DFT results

compound & case & theory & remark & out-of-plane IR intensity per cell [km/mol] \\
\hline
α-cristobalite SiO2(101) with 4.9 single silanols per nm² & band of the Hf-O stretch of OH bonded to Hf (mixed with the motion of the slab's own bonds; the highest in wavenumber of 3 such; one mode per cell) at the reacting site before the step Hf-O-H* + ZnEt2 → Hf-O-ZnEt* + C2H6 (earlier: HfCl4 binds at O-H and loses Cl as HCl, then H2O replaces the grafted group's Cl with OH, releasing HCl (three times)), 1.6 nm² cell & rev-vdW-DF2 & not checked against measurements; less sure, as it couples to atoms that were held & 87 \\
otherwise H-terminated Si(110) & band of the Si-H stretch of SiH bonded to three Si (2 modes per cell) beside the reacting site before the step SiH3CH3(g) → SiH3* + CH3* (at two bonded surface atoms (bare Si and bare Si)), cell area 1.3 nm² & rev-vdW-DF2 & not checked against measurements & 15 \\
amorphous InGaZnO4 with 6.9 OH per nm² & band of the rock of CH3 bonded to Sn (the lower in wavenumber of 2 such; 3 modes per cell) at the reacting site before the step O-SnMe3* + H2O → O-SnMe2(OH)* + CH4 (earlier: SnMe4 binds at O-H and loses Me as CH4), 1.2 nm² cell & rev-vdW-DF2 & not checked against measurements; one small patch, and a learned potential made the glass & 1.7 \\